Computed values

## polar Pca2₁ phase of ZrO2 with 12.5 cat.% Cr and compensating vacancies on 3.12% of O sites, all stresses relaxed to zero, one SQS model Zr28Cr4O62, homogeneous (not domain-wall) switching with polar and spacer layers swapped
DFT-PBEsol results
remark: the same calculation in r2SCAN+rVV10 missed its lab check; real films switch at far lower fields
ideal coercive field from the steepest point of the switching energy profile, forward: 13.5 MV/cm
intrinsic coercive field from the maximum slope of the switching path, backward: 9.0 MV/cm